{"compound": "baddeleyite-type hafnium oxide", "system": "iridium interstitial, net spin 1 μB at charge 0 and 0 μB at charge -1, in a metastable form at charge 0", "method": "DD-r²SCAN", "remark": "one charge is never the lowest (negative U); the host also self-traps holes; such barriers missed their lab check, and real ones can be far lower", "Marcus capture barrier (hole capture at charge -1) [eV]": 1.74}
{"compound": "monoclinic IGZO (InGaZnO4)", "space_group": "#10", "system": "substitutional phosphorus impurity at the oxygen site, with its cations ordered, on the O site with 2 Ga + 2 Zn neighbours at a mean 2.03 Å, net spin 0 μB at charge +1 and 1 μB at charge 0, in a metastable form at charge +1", "method": "HSE06", "remark": "one charge is never the lowest (negative U); other motions may carry the capture; one vibration describes it poorly; from an extrapolated curve; such barriers missed their lab check, and real ones can be far lower", "Marcus capture barrier (hole capture at charge 0) [eV]": 0.01}